Computed values

Crystal; Space group; System; Theory; d_NN(Si) at the dislocation core, q = +1 [Å]; q_Löwdin(Si) at the dislocation core, defect charge q = +1 [e]; Core-centre distance of the minimum-energy site, charge +1 [Å]; Excess Voronoi volume of its most stable site in the clean dislocation core, for charge state +1 [%]
cubic InP; F-43m; Si on P's site at the perfect screw dislocation, Burgers vector 1/2⟨110⟩, line along ⟨110⟩, core structure: glide set, reconstructed with a double period, one defect per 16.7 Å of line; r2SCAN meta-GGA; 2.30; -0.10; 0.5; -3.9